First-principles data

r²SCAN gives the Na$_{\mathrm{i}}$ defect in sapphire (Al$_{2}$O$_{3}$) (q = +1) a distance from Na to O (the 6 nearest O) of 2.03 Å, a stretching force constant between Na and O (the 6 nearest O) of 7.4 eV/Å², a distance from Na to Al (the 2 nearest Al) of 2.20 Å and a stretching force constant between Na and Al (the 2 nearest Al) of 7.6 eV/Å².
HSE predicts that the Na$_{\mathrm{Ga}}$ defect in ZnInGaO$_{4}$ (space group R3m, No. 160) (ordered model, q = -2) (remark: its small supercell probably lowers the symmetry) has a distance from Na to O (the 3 nearest O) of 2.14 Å, a stretching force constant between Na and O (the 3 nearest O) of 4.2 eV/Å², a distance from Na to O (the 4th nearest O) of 2.18 Å, a stretching force constant between Na and O (the 4th nearest O) of 3.3 eV/Å², a distance from Na to O (the 5th nearest O) of 2.26 Å and a stretching force constant between Na and O (the 5th nearest O) of 1.9 eV/Å².